Simulation summary

Q: What does HSE06 give for Naᵢ diffusion in InP (charge state +1)?
A: The migration barrier (in all three dimensions) is 0.91 eV.

Q: What does HSE06 give for Y migration by the vacancy mechanism in GaN (wurtzite, on Ga's site, paired with a vacancy of Ga, charge -3) (remark: this method missed its lab check)?
A: The migration barrier (within the (0 0 1) plane) is 2.52 eV.

Task: estimate the r2SCAN result for Bᵢ diffusion in anatase TiO₂ (space group I4₁/amd, no. 141) (charge state +3).
Answer: migration barrier (in all three dimensions) 1.16 eV

Q: What does r2SCAN on a learned potential's paths give for Znᵢ diffusion in chalcopyrite-type ZnGeP₂ (ion charge: 2, path: the easiest)?
A: The migration barrier is 0.38 eV.

Task: estimate the r2SCAN result for Ar migration by the interstitial mechanism in GeO2 (α-quartz, charge 0) (remark: this method missed its lab check).
Answer: migration barrier (along [0 0 1]) 0.23 eV

Task: estimate the r2SCAN result for Cl migration by the interstitial mechanism in Si2N2O (space group Cmc21) (orthorhombic, charge -1).
Answer: migration barrier (along [0 0 1]) 0.61 eV

Task: estimate the r2SCAN result for Mo migration by the interstitial mechanism in Si (space group Fd-3m) (diamond-cubic, charge 0) (remark: At the highest saddle the closed shell isn't the lowest electronic state; If the spin changes on the way, to 2 unpaired electrons, the barrier in r2SCAN could be as low as 2.26 eV; If the spin changes on the way, to 2 unpaired electrons, the barrier in HSE06 could be as low as 2.20 eV; If the spin changes on the way, to 4 unpaired electrons, the barrier in r2SCAN in the smaller cell could be as low as 2.32 eV).
Answer: migration barrier (in all three dimensions) 2.60 eV

Task: estimate the r2SCAN result for Cuᵢ diffusion in hexagonal BN (space group P6₃/mmc, no. 194) (charge state 0, unpaired electrons: 1).
Answer: migration barrier (within the (0 0 1) plane) 0.20 eV

Q: What does r2SCAN on a learned potential's paths give for Cu vacancy hopping in tetragonal SrCu₂O₂ (space group I4₁/amd, no. 141) (ion charge: 1, path: the easiest)?
A: The migration barrier is 0.64 eV.

Q: What does RPA+ on r2SCAN's orbitals give for B migration by the interstitial mechanism in AlAs (zinc-blende, charge +1)?
A: The migration barrier (in all three dimensions) is 0.42 eV.

Task: estimate the CCSD(T) embedded in RPA+ result for Alᵢ diffusion in monoclinic HfO₂ (charge state +3) (remark: this method missed its lab check).
Answer: migration barrier (within the (1 0 0) plane) 2.61 eV

Task: estimate the r2SCAN result for Pᵢ diffusion in 3C-SiC (space group F4̄3m, no. 216) (charge state +1, unpaired electrons: 2) (remark: If the spin changes on the way, to 0 unpaired electrons, the barrier in HSE06 could be as low as 2.20 eV).
Answer: migration barrier (in all three dimensions) 2.35 eV